According to r²SCAN, spinel MgSc2Se4 (Fd-3m) has a density ρ of 4.09 g/cc, an E_hull (compound itself excluded from the hull) of -6 meV per atom and a cohesion energy of 4.67 eV/atom.

According to r2SCAN+rVV10, ScCuS₂ (No. 156) has a heat of formation of -1.50 eV/atom.

According to r²SCAN, the (111) surface of cubic PtRb₂I₆ has a specific surface energy of 0.07 J/m2.

At the r²SCAN level, Ta3Re2Au2 (I4/mmm) shows a heat of formation of -0.28 eV/atom.

According to DD-RSH-CAM with spin-orbit coupling, Zn5P2Se2 (P-4m2) has a calculated electronic band gap of 1.63 eV.

At the r²SCAN level, IrMnTe (No. 216) shows an atomic volume of 19.5 Å³ per atom.

At the HSE level, K7NaSn8O12 (R3) shows a calculated Eg^SOC of 1.80 eV, a density ρ of 4.10 g/cc and an E_hull (compound itself excluded from the hull) of 20 meV per atom.

At the HSE level, CaGeN2 (R-3m) shows a net spin moment of 0.00 Bohr magnetons per atom.